Calculated properties

* monoclinic HfO2 (space group P2_1/c), Ti at an interstitial site, charge +3, spin 1/2, about C1 symmetry, nucleus: Hf with 7 O at 1.99 to 2.34 Å and 1 Ti at 2.57 Å, 2.57 Å from the atom with the most spin: r2SCAN on HSE06 geometries (remark: hardly checked against measurements for such a metal; the isotropic part lacks core polarization) ¹⁷⁷Hf Fermi contact hyperfine interaction 0.58 MHz, ¹⁷⁷Hf dipolar HFC A_dip (A∥ = A_iso + 2A_dip) 5.08 MHz
* HfZrO4 (space group Pc), Ge atom occupying a Hf lattice site, polar orthorhombic phase, Hf and Zr in alternate (001) planes, charge +1, spin 1/2, about C1 symmetry, nucleus: Hf with 7 O at 2.09 to 2.25 Å, 3.7 Å from the atom with the most spin: DD-PBE0 on HSE06 geometries (remark: the isotropic part lacks core polarization) ¹⁷⁷Hf Fermi contact hyperfine interaction -8.05 MHz, ¹⁷⁷Hf dipolar HFC A_dip (A∥ = A_iso + 2A_dip) 0.20 MHz
* HfSiO4 (space group I41/amd), vacancy of Hf, charge +2, spin 1, about C2 symmetry, nucleus: Hf with 8 O at 2.11 to 2.29 Å, 4.23 Å from the atom with the most spin, mean of 2 alike: hybrid DFT (HSE06) (remark: the state is in doubt; the isotropic part lacks core polarization) ¹⁷⁷Hf Fermi contact hyperfine interaction -0.61 MHz, ¹⁷⁷Hf dipolar HFC A_dip (A∥ = A_iso + 2A_dip) 0.06 MHz